Relaxed structures from a DFT study of CH3CCHC(CH3)O adsorbed on Al/Cu-terminated η2-CuAl(001) (axes b < c < a)

They can include metastable forms and reference structures, such as a clean host or a free molecule. Learned potentials proposed many of the starting structures, and made any amorphous part.

A slab (Al60C5Cu55H7O), relaxed in rev-vdW-DF2 with the first 80 atoms held:
128
Lattice="11.861 0 0 -5.7262 10.3872 0 0 0 30" pbc="T T F"
Al 3.222 1.439 6
Cu 5.719 1.651 6.026
Al -0.295 3.516 6
Cu 2.202 3.728 6.026
Al 8.048 5.594 6
Cu -1.315 5.806 6.026
Al 4.531 7.671 6
Cu 7.028 7.883 6.026
Al 1.013 9.749 6
Cu 3.511 9.961 6.026
Al 8.217 1.863 6.053
Al 4.699 3.94 6.053
Al 1.182 6.018 6.053
Al -2.335 8.095 6.053
Al 6.008 10.173 6.053
Cu 1.074 1.818 7.314
Cu 9.417 3.895 7.314
Cu 5.9 5.973 7.314
Cu 2.382 8.05 7.314
Cu -1.135 10.128 7.314
Cu 10.333 1.429 7.399
Cu 6.815 3.507 7.399
Cu 3.298 5.584 7.399
Cu -0.219 7.662 7.399
Cu -3.737 9.739 7.399
Al 5.745 1.694 8.638
Al 2.228 3.772 8.638
Al -1.29 5.849 8.638
Al 7.054 7.926 8.638
Al 3.536 10.004 8.638
Al 2.954 0.985 8.86
Al -0.563 3.063 8.86
Al 7.78 5.14 8.86
Al 4.263 7.217 8.86
Al 0.745 9.295 8.86
Al 0.163 0.276 9.083
Al 8.507 2.353 9.083
Al 4.989 4.431 9.083
Al 1.472 6.508 9.083
Al -2.046 8.586 9.083
Cu 7.436 0.541 10.321
Cu 3.919 2.618 10.321
Cu 0.401 4.696 10.321
Cu -3.116 6.773 10.321
Cu 5.227 8.851 10.321
Cu 4.834 0.152 10.406
Cu 1.317 2.229 10.406
Cu -2.201 4.307 10.406
Cu 6.143 6.384 10.406
Cu 2.625 8.462 10.406
Al 9.552 0.107 11.668
Cu 0.189 0.319 11.694
Al 2.686 0.531 11.72
Al 6.035 2.185 11.668
Cu 8.532 2.397 11.694
Al -0.832 2.608 11.72
Al 2.517 4.262 11.668
Cu 5.015 4.474 11.694
Al 7.512 4.686 11.72
Al -1 6.34 11.668
Cu 1.497 6.551 11.694
Al 3.995 6.763 11.72
Al -4.518 8.417 11.668
Cu -2.02 8.629 11.694
Al 0.477 8.841 11.72
Cu 7.404 0.486 12.982
Cu 3.886 2.564 12.982
Cu 0.369 4.641 12.982
Cu -3.148 6.718 12.982
Cu 5.195 8.796 12.982
Cu 4.802 0.097 13.067
Cu 1.284 2.175 13.067
Cu -2.233 4.252 13.067
Cu 6.111 6.33 13.067
Cu 2.593 8.407 13.067
Al 0.214 0.362 14.305
Al 8.557 2.44 14.305
Al 5.04 4.517 14.305
Al 1.523 6.595 14.305
Al -1.995 8.672 14.305
Al 5.79 1.766 14.549
Al 2.275 3.836 14.518
Al 3.571 10.086 14.521
Al -1.24 5.866 14.552
Al 7.05 7.952 14.583
Al -0.512 3.075 14.731
Al 4.24 7.278 14.738
Al 0.769 9.348 14.745
Al 2.988 1.03 14.755
Al 7.81 5.178 14.79
Cu -2.854 7.145 15.958
Cu -0.326 7.53 16.031
Cu -3.806 9.577 16.047
Cu 10.226 1.303 16.073
Cu 6.749 3.386 16.11
Cu 0.65 5.116 16.14
Cu 3.222 5.428 16.06
Cu 7.676 0.984 16.205
Cu 4.188 3.04 16.195
Cu 5.464 9.297 16.165
Al 0.572 0.97 17.107
Al 8.954 3.147 17.133
Al 5.462 5.208 17.087
Al 1.873 7.193 17.103
Cu -0.466 3.217 17.224
Cu 4.351 7.37 17.237
Cu 0.783 9.408 17.245
Cu 3.027 1.086 17.262
Al 5.453 1.208 17.283
Al 1.996 3.371 17.287
Al 3.28 9.596 17.294
Cu 7.978 5.409 17.374
Al -1.777 9.066 17.428
Al -1.42 5.535 17.533
Al 6.821 7.694 17.489
C -3.788 7.008 18.839
O -0.898 6.245 19.135
C -2.61 7.891 19.202
C -1.355 7.38 19.586
H -2.901 8.771 19.803
H 6.569 5.856 19.956
H 0.554 8.252 20.016
C 7.531 6.368 20.122
H 8.232 5.628 20.548
C -0.429 8.121 20.498
H -0.829 9.101 20.789
H 7.369 7.141 20.9
H -0.269 7.512 21.402

A slab (Al60C5Cu55H7O), relaxed in rev-vdW-DF2 with the first 80 atoms held:
128
Lattice="11.861 0 0 -5.7262 10.3872 0 0 0 30" pbc="T T F"
Al 3.222 1.439 6
Cu 5.719 1.651 6.026
Al -0.295 3.516 6
Cu 2.202 3.728 6.026
Al 8.048 5.594 6
Cu -1.315 5.806 6.026
Al 4.531 7.671 6
Cu 7.028 7.883 6.026
Al 1.013 9.749 6
Cu 3.511 9.961 6.026
Al 8.217 1.863 6.053
Al 4.699 3.94 6.053
Al 1.182 6.018 6.053
Al -2.335 8.095 6.053
Al 6.008 10.173 6.053
Cu 1.074 1.818 7.314
Cu 9.417 3.895 7.314
Cu 5.9 5.973 7.314
Cu 2.382 8.05 7.314
Cu -1.135 10.128 7.314
Cu 10.333 1.429 7.399
Cu 6.815 3.507 7.399
Cu 3.298 5.584 7.399
Cu -0.219 7.662 7.399
Cu -3.737 9.739 7.399
Al 5.745 1.694 8.638
Al 2.228 3.772 8.638
Al -1.29 5.849 8.638
Al 7.054 7.926 8.638
Al 3.536 10.004 8.638
Al 2.954 0.985 8.86
Al -0.563 3.063 8.86
Al 7.78 5.14 8.86
Al 4.263 7.217 8.86
Al 0.745 9.295 8.86
Al 0.163 0.276 9.083
Al 8.507 2.353 9.083
Al 4.989 4.431 9.083
Al 1.472 6.508 9.083
Al -2.046 8.586 9.083
Cu 7.436 0.541 10.321
Cu 3.919 2.618 10.321
Cu 0.401 4.696 10.321
Cu -3.116 6.773 10.321
Cu 5.227 8.851 10.321
Cu 4.834 0.152 10.406
Cu 1.317 2.229 10.406
Cu -2.201 4.307 10.406
Cu 6.143 6.384 10.406
Cu 2.625 8.462 10.406
Al 9.552 0.107 11.668
Cu 0.189 0.319 11.694
Al 2.686 0.531 11.72
Al 6.035 2.185 11.668
Cu 8.532 2.397 11.694
Al -0.832 2.608 11.72
Al 2.517 4.262 11.668
Cu 5.015 4.474 11.694
Al 7.512 4.686 11.72
Al -1 6.34 11.668
Cu 1.497 6.551 11.694
Al 3.995 6.763 11.72
Al -4.518 8.417 11.668
Cu -2.02 8.629 11.694
Al 0.477 8.841 11.72
Cu 7.404 0.486 12.982
Cu 3.886 2.564 12.982
Cu 0.369 4.641 12.982
Cu -3.148 6.718 12.982
Cu 5.195 8.796 12.982
Cu 4.802 0.097 13.067
Cu 1.284 2.175 13.067
Cu -2.233 4.252 13.067
Cu 6.111 6.33 13.067
Cu 2.593 8.407 13.067
Al 0.214 0.362 14.305
Al 8.557 2.44 14.305
Al 5.04 4.517 14.305
Al 1.523 6.595 14.305
Al -1.995 8.672 14.305
Al 5.79 1.76 14.53
Al 2.276 3.841 14.534
Al -1.227 5.886 14.545
Al 3.577 10.073 14.532
Al 7.03 7.954 14.595
Al 3.001 1.04 14.725
Al -0.519 3.082 14.733
Al 7.792 5.142 14.693
Al 4.26 7.288 14.768
Al 0.767 9.348 14.771
Cu -3.783 9.616 15.942
Cu -2.884 7.128 15.964
Cu 10.234 1.291 16.072
Cu 6.73 3.359 16.061
Cu 3.238 5.45 16.084
Cu -0.364 7.562 16.065
Cu 7.669 0.958 16.2
Cu 4.185 3.048 16.183
Cu 0.652 5.141 16.162
Cu 5.527 9.281 16.222
Al 0.595 0.979 17.07
Al 8.946 3.122 17.108
Al 5.472 5.202 17.12
Al 1.872 7.206 17.118
Cu 3.039 1.086 17.21
Cu -0.471 3.233 17.219
Cu 7.886 5.308 17.168
Al 5.443 1.194 17.266
Al 2.002 3.381 17.299
Cu 4.424 7.388 17.28
Cu 0.747 9.395 17.299
Al 3.291 9.598 17.299
Al -1.451 5.604 17.481
Al 7.116 7.731 17.615
Al -2.011 8.92 17.7
O -1.255 6.328 19.09
C -3.429 8.397 19.112
H 1.517 0.065 19.328
C -3.979 9.561 19.942
C -2.3 6.26 19.956
C -3.286 7.202 19.964
H -2.186 4.163 20.422
H -4.907 9.282 20.476
H -3.251 9.89 20.705
H 7.824 7.083 20.759
C -2.219 5.136 20.943
H -1.284 5.214 21.522
H 8.79 5.138 21.636

A slab (Al60C5Cu55H7O), relaxed in rev-vdW-DF2 with the first 80 atoms held:
128
Lattice="11.861 0 0 -5.7262 10.3872 0 0 0 30" pbc="T T F"
Al 3.222 1.439 6
Cu 5.719 1.651 6.026
Al -0.295 3.516 6
Cu 2.202 3.728 6.026
Al 8.048 5.594 6
Cu -1.315 5.806 6.026
Al 4.531 7.671 6
Cu 7.028 7.883 6.026
Al 1.013 9.749 6
Cu 3.511 9.961 6.026
Al 8.217 1.863 6.053
Al 4.699 3.94 6.053
Al 1.182 6.018 6.053
Al -2.335 8.095 6.053
Al 6.008 10.173 6.053
Cu 1.074 1.818 7.314
Cu 9.417 3.895 7.314
Cu 5.9 5.973 7.314
Cu 2.382 8.05 7.314
Cu -1.135 10.128 7.314
Cu 10.333 1.429 7.399
Cu 6.815 3.507 7.399
Cu 3.298 5.584 7.399
Cu -0.219 7.662 7.399
Cu -3.737 9.739 7.399
Al 5.745 1.694 8.638
Al 2.228 3.772 8.638
Al -1.29 5.849 8.638
Al 7.054 7.926 8.638
Al 3.536 10.004 8.638
Al 2.954 0.985 8.86
Al -0.563 3.063 8.86
Al 7.78 5.14 8.86
Al 4.263 7.217 8.86
Al 0.745 9.295 8.86
Al 0.163 0.276 9.083
Al 8.507 2.353 9.083
Al 4.989 4.431 9.083
Al 1.472 6.508 9.083
Al -2.046 8.586 9.083
Cu 7.436 0.541 10.321
Cu 3.919 2.618 10.321
Cu 0.401 4.696 10.321
Cu -3.116 6.773 10.321
Cu 5.227 8.851 10.321
Cu 4.834 0.152 10.406
Cu 1.317 2.229 10.406
Cu -2.201 4.307 10.406
Cu 6.143 6.384 10.406
Cu 2.625 8.462 10.406
Al 9.552 0.107 11.668
Cu 0.189 0.319 11.694
Al 2.686 0.531 11.72
Al 6.035 2.185 11.668
Cu 8.532 2.397 11.694
Al -0.832 2.608 11.72
Al 2.517 4.262 11.668
Cu 5.015 4.474 11.694
Al 7.512 4.686 11.72
Al -1 6.34 11.668
Cu 1.497 6.551 11.694
Al 3.995 6.763 11.72
Al -4.518 8.417 11.668
Cu -2.02 8.629 11.694
Al 0.477 8.841 11.72
Cu 7.404 0.486 12.982
Cu 3.886 2.564 12.982
Cu 0.369 4.641 12.982
Cu -3.148 6.718 12.982
Cu 5.195 8.796 12.982
Cu 4.802 0.097 13.067
Cu 1.284 2.175 13.067
Cu -2.233 4.252 13.067
Cu 6.111 6.33 13.067
Cu 2.593 8.407 13.067
Al 0.214 0.362 14.305
Al 8.557 2.44 14.305
Al 5.04 4.517 14.305
Al 1.523 6.595 14.305
Al -1.995 8.672 14.305
Al 5.826 1.709 14.536
Al -1.218 5.915 14.544
Al 7.096 7.988 14.537
Al 3.57 10.076 14.518
Al -0.578 3.131 14.742
Al 2.149 3.791 14.663
Al 7.818 5.2 14.733
Al 4.301 7.281 14.732
Al 2.966 1.003 14.765
Al 0.808 9.323 14.758
Cu 4.137 2.954 15.869
Cu 6.724 3.401 15.997
Cu 3.256 5.471 16.005
Cu 10.223 1.292 16.057
Cu -0.292 7.535 16.088
Cu 5.484 9.286 16.149
Cu -3.819 9.587 16.093
Cu 7.681 1.01 16.208
Cu -2.843 7.213 16.184
Cu 0.795 5.128 16.422
Al 0.61 1.09 16.953
Al 8.908 3.082 17.108
Al 1.91 7.268 17.125
Al -1.596 9.403 17.102
Cu -0.489 3.241 17.201
Cu 7.857 5.29 17.24
Cu 4.367 7.362 17.229
Cu 3.004 1.212 17.302
Al 5.352 5.008 17.328
Al -1.495 5.476 17.316
Al 6.805 7.501 17.284
Cu 0.819 9.532 17.27
Al 3.313 9.634 17.297
Al 5.569 1.549 17.492
Al 2.633 3.781 17.838
O 4.458 4.03 18.615
C 4.962 2.76 19.138
C 2.494 2.325 19.204
H 0.372 1.877 19.472
C 3.786 1.978 19.564
H 6.865 3.547 19.812
C 1.343 1.733 19.979
H 1.467 0.653 20.173
C 5.995 3.008 20.22
H 3.982 1.15 20.263
H 6.353 2.052 20.633
H 1.261 2.239 20.956
H 5.571 3.61 21.043

A slab (Al60C5Cu55H7O), relaxed in rev-vdW-DF2 with the first 80 atoms held:
128
Lattice="11.861 0 0 -5.7262 10.3872 0 0 0 30" pbc="T T F"
Al 3.222 1.439 6
Cu 5.719 1.651 6.026
Al -0.295 3.516 6
Cu 2.202 3.728 6.026
Al 8.048 5.594 6
Cu -1.315 5.806 6.026
Al 4.531 7.671 6
Cu 7.028 7.883 6.026
Al 1.013 9.749 6
Cu 3.511 9.961 6.026
Al 8.217 1.863 6.053
Al 4.699 3.94 6.053
Al 1.182 6.018 6.053
Al -2.335 8.095 6.053
Al 6.008 10.173 6.053
Cu 1.074 1.818 7.314
Cu 9.417 3.895 7.314
Cu 5.9 5.973 7.314
Cu 2.382 8.05 7.314
Cu -1.135 10.128 7.314
Cu 10.333 1.429 7.399
Cu 6.815 3.507 7.399
Cu 3.298 5.584 7.399
Cu -0.219 7.662 7.399
Cu -3.737 9.739 7.399
Al 5.745 1.694 8.638
Al 2.228 3.772 8.638
Al -1.29 5.849 8.638
Al 7.054 7.926 8.638
Al 3.536 10.004 8.638
Al 2.954 0.985 8.86
Al -0.563 3.063 8.86
Al 7.78 5.14 8.86
Al 4.263 7.217 8.86
Al 0.745 9.295 8.86
Al 0.163 0.276 9.083
Al 8.507 2.353 9.083
Al 4.989 4.431 9.083
Al 1.472 6.508 9.083
Al -2.046 8.586 9.083
Cu 7.436 0.541 10.321
Cu 3.919 2.618 10.321
Cu 0.401 4.696 10.321
Cu -3.116 6.773 10.321
Cu 5.227 8.851 10.321
Cu 4.834 0.152 10.406
Cu 1.317 2.229 10.406
Cu -2.201 4.307 10.406
Cu 6.143 6.384 10.406
Cu 2.625 8.462 10.406
Al 9.552 0.107 11.668
Cu 0.189 0.319 11.694
Al 2.686 0.531 11.72
Al 6.035 2.185 11.668
Cu 8.532 2.397 11.694
Al -0.832 2.608 11.72
Al 2.517 4.262 11.668
Cu 5.015 4.474 11.694
Al 7.512 4.686 11.72
Al -1 6.34 11.668
Cu 1.497 6.551 11.694
Al 3.995 6.763 11.72
Al -4.518 8.417 11.668
Cu -2.02 8.629 11.694
Al 0.477 8.841 11.72
Cu 7.404 0.486 12.982
Cu 3.886 2.564 12.982
Cu 0.369 4.641 12.982
Cu -3.148 6.718 12.982
Cu 5.195 8.796 12.982
Cu 4.802 0.097 13.067
Cu 1.284 2.175 13.067
Cu -2.233 4.252 13.067
Cu 6.111 6.33 13.067
Cu 2.593 8.407 13.067
Al 0.214 0.362 14.305
Al 8.557 2.44 14.305
Al 5.04 4.517 14.305
Al 1.523 6.595 14.305
Al -1.995 8.672 14.305
Al -1.241 5.916 14.539
Al 7.091 7.992 14.528
Al 3.576 10.078 14.531
Al 5.771 1.7 14.605
Al 2.233 3.845 14.554
Al 2.944 1 14.673
Al -0.56 3.115 14.743
Al 7.806 5.201 14.726
Al 4.293 7.26 14.752
Al 0.81 9.327 14.76
Cu 4.126 3.021 16.003
Cu 6.726 3.405 16.016
Cu 10.27 1.279 16.072
Cu 3.275 5.418 16.086
Cu -0.29 7.54 16.078
Cu -3.817 9.587 16.053
Cu 7.659 1.027 16.215
Cu 0.712 5.13 16.22
Cu -2.84 7.216 16.164
Cu 5.493 9.273 16.198
Al 0.622 1.013 17.121
Cu 3.059 1.123 17.128
Al 8.964 3.098 17.052
Al 1.912 7.245 17.09
Al -1.598 9.35 17.118
Cu -0.422 3.219 17.235
Cu 7.89 5.299 17.208
Al -1.487 5.473 17.313
Cu 4.366 7.328 17.265
Al 6.807 7.463 17.269
Cu 0.822 9.533 17.274
Al 3.304 9.632 17.302
Al 2.11 3.41 17.501
Al 5.377 4.923 17.483
Al 5.466 1.591 17.623
C 5.822 2.968 19.024
O 2.713 3.756 19.149
H 7.859 2.16 19.2
C 5.079 4.09 19.559
C 7.147 2.81 19.742
C 3.708 4.429 19.663
H 2.653 6.28 19.882
H 7.648 3.771 19.958
H 5.683 4.756 20.196
C 3.296 5.614 20.485
H 6.972 2.313 20.716
H 4.146 6.19 20.867
H 2.68 5.263 21.33

A slab (Al60C5Cu55H7O), relaxed in rev-vdW-DF2 with the first 80 atoms held:
128
Lattice="11.861 0 0 -5.7262 10.3872 0 0 0 30" pbc="T T F"
Al 3.222 1.439 6
Cu 5.719 1.651 6.026
Al -0.295 3.516 6
Cu 2.202 3.728 6.026
Al 8.048 5.594 6
Cu -1.315 5.806 6.026
Al 4.531 7.671 6
Cu 7.028 7.883 6.026
Al 1.013 9.749 6
Cu 3.511 9.961 6.026
Al 8.217 1.863 6.053
Al 4.699 3.94 6.053
Al 1.182 6.018 6.053
Al -2.335 8.095 6.053
Al 6.008 10.173 6.053
Cu 1.074 1.818 7.314
Cu 9.417 3.895 7.314
Cu 5.9 5.973 7.314
Cu 2.382 8.05 7.314
Cu -1.135 10.128 7.314
Cu 10.333 1.429 7.399
Cu 6.815 3.507 7.399
Cu 3.298 5.584 7.399
Cu -0.219 7.662 7.399
Cu -3.737 9.739 7.399
Al 5.745 1.694 8.638
Al 2.228 3.772 8.638
Al -1.29 5.849 8.638
Al 7.054 7.926 8.638
Al 3.536 10.004 8.638
Al 2.954 0.985 8.86
Al -0.563 3.063 8.86
Al 7.78 5.14 8.86
Al 4.263 7.217 8.86
Al 0.745 9.295 8.86
Al 0.163 0.276 9.083
Al 8.507 2.353 9.083
Al 4.989 4.431 9.083
Al 1.472 6.508 9.083
Al -2.046 8.586 9.083
Cu 7.436 0.541 10.321
Cu 3.919 2.618 10.321
Cu 0.401 4.696 10.321
Cu -3.116 6.773 10.321
Cu 5.227 8.851 10.321
Cu 4.834 0.152 10.406
Cu 1.317 2.229 10.406
Cu -2.201 4.307 10.406
Cu 6.143 6.384 10.406
Cu 2.625 8.462 10.406
Al 9.552 0.107 11.668
Cu 0.189 0.319 11.694
Al 2.686 0.531 11.72
Al 6.035 2.185 11.668
Cu 8.532 2.397 11.694
Al -0.832 2.608 11.72
Al 2.517 4.262 11.668
Cu 5.015 4.474 11.694
Al 7.512 4.686 11.72
Al -1 6.34 11.668
Cu 1.497 6.551 11.694
Al 3.995 6.763 11.72
Al -4.518 8.417 11.668
Cu -2.02 8.629 11.694
Al 0.477 8.841 11.72
Cu 7.404 0.486 12.982
Cu 3.886 2.564 12.982
Cu 0.369 4.641 12.982
Cu -3.148 6.718 12.982
Cu 5.195 8.796 12.982
Cu 4.802 0.097 13.067
Cu 1.284 2.175 13.067
Cu -2.233 4.252 13.067
Cu 6.111 6.33 13.067
Cu 2.593 8.407 13.067
Al 0.214 0.362 14.305
Al 8.557 2.44 14.305
Al 5.04 4.517 14.305
Al 1.523 6.595 14.305
Al -1.995 8.672 14.305
Al 5.786 1.757 14.53
Al 2.277 3.845 14.519
Al 7.102 7.997 14.526
Al 3.575 10.07 14.533
Al -1.291 5.882 14.597
Al -0.508 3.084 14.745
Al 7.771 5.194 14.72
Al 4.291 7.263 14.739
Al 0.773 9.34 14.742
Al 2.986 1.035 14.755
Cu 10.249 1.297 16.075
Cu 6.735 3.363 16.066
Cu 0.623 5.118 16.093
Cu 3.193 5.467 16.065
Cu -0.269 7.511 16.06
Cu -3.813 9.603 16.07
Cu 7.709 0.99 16.184
Cu 4.172 3.057 16.171
Cu -2.82 7.199 16.202
Cu 5.487 9.292 16.167
Al 0.585 1.009 17.114
Al 8.978 3.148 17.091
Al 5.404 5.147 17.101
Al -1.615 9.281 17.126
Cu 7.878 5.305 17.186
Cu 4.353 7.365 17.229
Cu 0.841 9.443 17.228
Cu 3.045 1.145 17.26
Al 5.519 1.3 17.294
Cu -0.463 3.249 17.257
Al 1.993 3.421 17.297
Al 6.837 7.541 17.285
Al 3.279 9.559 17.271
Al 1.834 7.1 17.39
Al -1.386 5.604 17.669
O 1.326 6.489 19
C -1.448 5.975 19.646
H 8.544 4.876 19.841
H -3.462 6.609 20.058
C 0.876 6.702 20.189
C -2.798 5.75 20.273
C -0.462 6.41 20.518
H 2.169 8.258 20.846
H 2.742 6.632 21.23
C 1.839 7.262 21.186
H -2.746 5.631 21.368
H -0.719 6.556 21.576
H 1.4 7.35 22.187
